At the HSE06 ΔSCF on r²SCAN geometries level, an O atom (neighbours Ga at 1.89 Å (which has 5 O), Zn at 2.11 Å (5 O), In at 2.14 Å (5 O), In at 2.29 Å (5 O); 2.58 Å from the defect) at an O vacancy holding one H (charge +1; as H on metal; the missing O was bonded to 3 In and 1 Zn; nearest metals Zn at 1.8 Å, In at 2.2 Å, In at 2.3 Å, In at 2.5 Å and Zn at 3.0 Å) in am-InGaZnO4 (remark: not checked against measurements; a learned potential made the glass; without the cell's charged background, about 0.2 eV higher per unit of positive charge) shows an O 1s XPS binding energy shift vs. the mean over O atoms in the defect-free film of 0.28 eV.